Computed values

With DFT (r2SCAN), we obtain for TiCo3 in R-3m a total magnetic moment per atom of 0.75 μB per atom.
With r²SCAN+U, we obtain for Ca2Ni2O5 in Pbam a total magnetic moment per atom of 0.22 μB per atom.
With r²SCAN+rVV10, we obtain for CLa$_3$Te in No. 11 a total magnetic moment per atom of 0.16 μB per atom.
With r²SCAN+U, we obtain for Cs$_4$O$_5$Pu in No. 79 a total magnetic moment per atom of 0.00 μB per atom.